Calculated properties

| Formula | Space group | Case | Functional | Remark | Result |
|---|---|---|---|---|---|
| Mg1 O2 V1 | R-3m | - | r2SCAN meta-GGA | - | incompressibility 178 GPa |
| LuScO3 | P63cm | - | r2SCAN meta-GGA | - | atomic volume 13 Å3/atom |
| R-3m CdCl2(0001) on Cmc21 K2S3(100) | - | - | r2SCAN+rVV10 with HSE06 band edges | - | band offset VBM(CdCl2) − VBM(K2S3) -3.29 eV; band offset CBM(CdCl2) − CBM(K2S3) -0.796 eV |
| Ca1 O3 Pd1 | Pnma | - | r2SCAN meta-GGA | - | shear modulus 77 GPa; Young's modulus 202 GPa |
| WO3 | Pnma | - | r2SCAN meta-GGA | - | shear modulus 46 GPa; Young's modulus 109 GPa |
| MoTeS on PtTeSe | - | - | HSE06 with r2SCAN's spin-orbit shift | - | calculated E_g(PtTeSe) 1.13 eV; calculated E_g(MoTeS) 1.49 eV |
| double-layer CoTe | - | - | r2SCAN+rVV10 | this method failed a lab check: work of separation | work of separation W_sep 0.346 J/m² |
| Al1 Ba1 Cu1 S7 Si2 | P31 | (01-13) face | r2SCAN meta-GGA | - | γ_surf 0.4 J/m² |
| gold(111) on zinc fluoride (100), coincidence cell 2 | - | - | r2SCAN+rVV10 | - | d_min (film–substrate) 2.66 Å; dipole-induced potential shift at the interface -0.234 eV |
| potassium(111) on NbIr(101), coincidence cell 2 | - | - | r2SCAN+rVV10 | - | W_sep 1.17 J/m²; d_min (film–substrate) 3.17 Å; Φ(K) − Φ(NbIr) -2.09 eV |
| tungsten carbide (10-10) on cuprous oxide (110) | - | - | r2SCAN+rVV10 | - | d_min (film–substrate) 1.89 Å; dipole-induced potential shift at the interface 0.823 eV |
| lutetium niobate (010) on tellurium dioxide (110) | - | - | r2SCAN+rVV10 | - | W_sep 0.580 J/m²; d_min (film–substrate) 2.23 Å; dipole-induced potential shift at the interface 0.799 eV |